Computed values

formula & symmetry & theory & remark & enthalpy of formation [eV/atom] \\
\hline
intermetallic CrFe$_4$Ni & #216 & r2SCAN & - & 0.37 \\
intermetallic NiRu & #123 & PBEsol & - & 0.16 \\
CuPtAg4 & C2/m & r2SCAN+SOC & - & 0.04 \\
intermetallic TiMo$_2$Al & #40 & r2SCAN & - & -0.28 \\
Ru5Ir & P-62m & HSE06 & - & -0.04 \\
V$_2$Ti$_2$C$_3$N & #65 & HSE06 & - & -0.95 \\
calcium tin telluride (CaSn$_5$Te$_6$) & #12 & r2SCAN & - & -0.52 \\
SnZrHf$_2$Se$_4$S$_4$ & #12 & SOGGA & doubtful: it includes the strain energy of another functional's geometry & -1.12 \\
ScHfTi4 & P-6 & PBEsol & - & 0.04 \\
Bi2Sn2O7 & C2/m & PBEsol+D3 & doubtful: it includes the strain energy of another functional's geometry & -1.40 \\
ordered Mg$_{0.8}$Cd$_{0.2}$Se & #160 & r2SCAN+SOC & doubtful: it includes the strain energy of another functional's geometry & -1.32 \\
intermetallic ZrVW & #74 & optB88-vdW & doubtful: it includes the strain energy of another functional's geometry & -0.10 \\
cadmium lead selenide (CdPb$_5$Se$_6$) & #12 & AM05 & doubtful: it includes the strain energy of another functional's geometry & -0.51 \\
strontium gold gallium nitride (SrAuGaN) & #129 & PBEsol & - & -0.57 \\
cesium potassium osmium oxide (CsKOsO$_4$) & #82 & r2SCAN & - & -1.49 \\
Sc3RuAl3Sn2 & P-62m & HSE06 & doubtful: it includes the strain energy of another functional's geometry & -0.74 \\
intermetallic Mo$_2$RhPt & #47 & RPA@r2SCAN & doubtful: it includes the strain energy of another functional's geometry & -0.26 \\
LaCuZn2Al & Imm2 & r2SCAN & - & -0.37 \\
K2PdS3 & C2/m & r2SCAN+rVV10 & - & -0.80 \\
tungsten vanadium carbide (WVC$_2$) & #174 & r2SCAN+SOC & - & -0.01 \\
lanthanum scandate & #161 & r2SCAN & - & -3.82 \\
intermetallic ScNiGa$_5$ & #123 & LDA & - & -0.51 \\
intermetallic Hf$_2$PdCu$_3$ & #99 & PBEsol & - & -0.34 \\
strontium cobalt oxide (Sr$_2$CoO$_3$) & #71 & r2SCAN & - & -2.39 \\